Computed values

At the PBE level, cubic AuLiGa$_2$ in Fm$\bar{3}$m, no. 225 shows a theoretical density of 8.616 g cm⁻³, a mean nearest-neighbor separation of 2.780 angstrom, a length of lattice vector a of 6.421 angstrom and an avg. NN distance at the Li site (8 neighbors) of 2.780 angstrom.
According to r²SCANh, ScInN2 in P-6m2 (+1.2% uniaxial strain along [0001]) has a calculated E$_g$ of 1.35 eV.
As measured, PdMnSb (F-43m) has a saturation moment per atom of 1.32 μB (C1b). At the LDA level, half-Heusler PdMnSb in F$\bar{4}$3m, no. 216 shows a net spin moment of 1.33 μ_B/atom.
At the non-SCC DFTB (tight binding) level, trigonal SiC$_2$ in P$\bar{3}$m1, no. 164 ((0001) plane strained biaxially by -1%) shows a lowest optical phonon frequency at Γ (imaginary shown as negative) of 227.2 cm-1.
According to PET-OMat-S (machine-learned potential), CsCl-type RuSi ((001) plane strained biaxially by -1%) has an energy relative to the unstrained structure of 4.475 meV atom⁻¹ and an average of the two in-plane principal stresses (tension taken as positive) of -5.713 GPa.
According to r2SCAN, monoclinic InAl$_5$PAs$_5$ in Cm, no. 8 has a calculated E$_g$ of 1.55 eV.
According to PBE, trigonal TiSi$_3$C$_4$ in P3m1, no. 156 has a theoretical density of 3.337 g cm⁻³, a mean nearest-neighbor separation of 1.919 angstrom, a length of lattice vector a of 3.146 angstrom, a cell length c of 10.46 angstrom and an avg. NN distance at the Ti site (4 neighbors) of 2.016 angstrom.
At the PBE level, orthorhombic TaNi$_3$ in Pmmn, no. 59 (+1% [001] uniaxial strain) shows a maximum first-shell bond length around tantalum of 2.661 angstrom and a strain averaged over the two transverse directions of -0.305 %.